Compound  Symmetry  System  Method  Result
InCuSr2O3S  P4/nmm  -  r2SCAN  volume 16.3 Å³ per atom
CrAg3  I4/mmm  -  LDA  net magnetic moment 0.00 μB per atom
Na2UO4  Pbam  -  r2SCAN  lowest optical phonon at the zone centre (negative if imaginary) 57.81 cm⁻¹; mean electronic relative permittivity 3.577; long-wavelength refractive index (mean over directions) 1.891
HfSn3O8  P2  at 6 GPa  PBEsol  mean electron effective mass 0.29 electron masses
MgZnSiAl2  I4mm  -  LDA  reflectance at 589 nm 66.37 %; refractive index at 589 nm 5.464; extinction coefficient at 589 nm 4.817; extinction coefficient at 193 nm 2.157
Zr-Pd-Cu-In compound ZrPdCuIn  P4/nmm  -  PBEsol  volume 16.7 Å³ per atom
Au-Ga-Bi compound Au4Ga3Bi3  P3m1  ε_biax = -1% in the (0001) plane  HSE06  density of states within about 0.2 eV of the Fermi level 0.347 states/eV per atom; energy relative to the unstrained cell 1.364 meV/atom; mean in-plane stress, positive in tension -0.989 GPa
C2CuN2Se2  C2/m  at 2 GPa  r2SCAN+D3(BJ)  spin polarisation near the Fermi level -10.52 %